DFT results

Within r2SCAN+rVV10//rev-vdW-DF2, the reaction MoH2Cp2* → MoHCp2* + H* on Mo(110) precovered with 1.1 (Cp) per nm² (periodic surface cell of 1.75 square nanometres) (remark: the same calculation in rev-vdW-DF2 missed its lab check on clean surfaces' barriers; the barrier may be far too high, as the path may not begin at the reactant's lowest pose; only an estimate, as no saddle converged) is found to have an energy of the transition state relative to the gas-phase reactant of -4.31 eV. the reaction H2O* → OH* + H* on Ru(0001) precovered with 1.9 (EtCp) per nm² (1.59 nm² cell) was studied in r2SCAN+rVV10//rev-vdW-DF2 (remark: the same calculation in rev-vdW-DF2 missed its lab check on clean surfaces' barriers; any barrier to entering the layer is left out), where its energy of the transition state relative to the gas-phase reactant equals 0.03 eV. Within RPBE//rev-vdW-DF2, the reaction AlH2(Me-amd)* → AlH(Me-amd)* + H* on Ir(111) (Me-amd: N,N'-dimethylacetamidinate) is found to have an energy of the transition state relative to the gas-phase reactant of -3.01 eV. the reaction O2* → 2 O* on Rh(111) precovered with 4.0 Cl per nm² (1.01 nm² cell) was studied in r2SCAN+rVV10//rev-vdW-DF2 (remark: the same calculation in rev-vdW-DF2 missed its lab check on clean surfaces' barriers; any barrier to entering the layer is left out; the slab's lower magnetic state isn't used), where its energy of the transition state relative to the gas-phase reactant equals -1.24 eV.